* otherwise clean GaP(001)-2×4 with mixed dimers, reaction PH3(g) + Cl* → PH2* + HCl(g) (exchange with a surface group; the molecule's H atom bonds to the surface group's Cl atom, and the rest of the molecule stays on the surface) at a surface Ga atom, a neighbouring P bears H, 2.36 nm² cell: r²SCAN+rVV10 (remark: its k-points omit Γ, so the gap may be too wide) vacuum-aligned lowest empty level of the slab after reaction and purge of any gaseous product -3.49 eV
* α-quartz SiO2(10-10) with 7.6 × 10¹⁴ vicinal silanols cm⁻², etch step (*O)2Si(OH)2 + H2O(g) + H2O(g) → (*O)Si(OH)3 + *OH + H2O(g) (H2O breaking the Si-O back bond, with a second H2O as the proton's relay; once the site has reacted with 1 H2O), 1.31 nm² cell: HSE06-D3(BJ)//r²SCAN+rVV10 lowest unoccupied eigenvalue of the reacted slab, referenced to the vacuum level, with no gas-phase products present -1.43 eV
* Ge(111) with a single hydrogen atom chemisorbed on each first-layer germanium atom, etch step (*Ge)SiH2Cl + H2O(g) → *GeH + SiH2Cl(OH)(g) (H2O breaking the last Si-Ge back bond), 1.25 nm² cell: HSE06-D3(BJ)//r²SCAN+rVV10 (remark: its k-points omit Γ, so the gap may be too wide) lowest unoccupied eigenvalue of the reacted slab, referenced to the vacuum level, with no gas-phase products present -3.05 eV
* Si(100)-(2×1):H with one H per dimer atom, etch step (*Si)2(*SiH)Si• + CHF3(g) → (*Si)2(*SiH)SiF + CHF2(g) (the dangling bond taking F from CHF3), 1.18 nm² cell: HSE06-D3(BJ)//r²SCAN+rVV10 (remark: its k-points omit Γ, so the gap may be too wide) lowest unoccupied eigenvalue of the reacted slab, referenced to the vacuum level, with no gas-phase products present -3.61 eV
* (10-10) surface of GaN with one NH2 bonded to each outermost gallium atom and one H to each outermost nitrogen atom, etch step *Ga + *NH + HF(g) + H2O(g) → *Ga-F + *NH-H + H2O(g) (HF splitting its H-F bond over Ga and NH, with H2O as the proton's relay), 0.99 nm² cell: HSE06-D3(BJ)//r²SCAN+rVV10 lowest unoccupied eigenvalue of the reacted slab, referenced to the vacuum level, with no gas-phase products present -2.53 eV
* β-Ga2O3(010) (clean surface), etch step *Ga + *OH + HBr(g) → *Ga-Br + H2O(g) (HBr turning OH into H2O; once the site has reacted with 1 HBr), 1.37 nm² cell: HSE06-D3(BJ)//r²SCAN+rVV10 (remark: the surface is metastable, as it has a lower form) lowest unoccupied eigenvalue of the reacted slab, referenced to the vacuum level, with no gas-phase products present -4.47 eV